Q: What does HSE06 give for vacant O site in amorphous In–Ga–Zn oxide (In:Ga:Zn = 4:1:1) (174-atom sample no. 3) (remark: a learned potential made the glass; not checked against measurements)?
A: The long-range diffusion barrier relative to the most stable site, q = +2 is 1.02 eV.

Q: What does r²SCAN give for vacant O site in amorphous In–Ga–Zn oxide (In:Ga:Zn = 2:3:1) (174-atom sample no. 8) (remark: a learned potential made the glass; not checked against measurements; corrected for the glass's own relaxation)?
A: The long-range diffusion barrier relative to the most stable site, q = +2 is 1.18 eV.

Task: estimate the HSE06 (relaxed in HSE06) result for interstitial H in amorphous In-Ga-Zn oxide (In:Ga:Zn = 1:2:1) (171-atom sample no. 4) (remark: a learned potential made the glass; the activation energy is too high, to judge by measurements).
Answer: long-range diffusion barrier relative to the most stable site, q = +1 1.49 eV

Task: estimate the r²SCAN result for H_i in low-density a-InGaZnO4 (ρ = 4.75 g/cm³) (168-atom sample no. 6) (remark: a learned potential made the glass; the activation energy is too high, to judge by measurements).
Answer: long-range diffusion barrier relative to the most stable site, q = +1 1.47 eV